Computed values

When IrGa2Al [P63/mmc] is calculated with r²SCAN, the net spin moment is 0.00 μB/atom. We ran r²SCAN on Ta4Nb3WSi16 [P222] and found that its net spin moment is 0.00 μB/atom. We ran r²SCAN+rVV10 on TlTc2O8 [P-1] and found that its net spin moment is 0.00 μB/atom. We ran r²SCAN on CsYSc2Te4 [R3m] and found that its net spin moment is 0.00 μB/atom. When Sc6N [P-31m] is calculated with r²SCAN, the net spin moment is 0.00 μB/atom. When Ho3Er3Ta4B20 [P6/mmm] is calculated with LDA (remark: 4f moments left out), the net spin moment is 0.00 μB/atom. When YSiBO5 [P21/c] is calculated with r²SCAN, the net spin moment is 0.00 μB/atom. We ran r²SCAN on RbTi2(PO4)3 [P213] and found that its net spin moment is 0.00 μB/atom. We ran r²SCAN on Hg2Ta2O7 [Imma] and found that its net spin moment is 0.00 μB/atom. When Li2Mg2Mo3O8 [Cm] is calculated with GGA-PBEsol, the net spin moment is 0.00 μB/atom. When titanium(III) oxyfluoride [P4/mmm] is calculated with r²SCAN+rVV10 (remark: the magnetic order is undecided), the net spin moment is 0.00 μB/atom. When HfZrPd [P4/nmm] is calculated with GGA-PBEsol, the net spin moment is 0.00 μB/atom. We ran r²SCAN on CsCo20As6 [Cm] (remark: the magnetic order is undecided) and found that its net spin moment is 0.30 μB/atom. We ran r²SCAN on CuHgBe2AlTe5 [C222] and found that its net spin moment is 0.00 μB/atom. When ScMnCo [P4122] is calculated with r²SCAN, the net spin moment is 1.22 μB/atom. When SbN [P213] is calculated with r²SCAN+D4, the net spin moment is 0.00 μB/atom.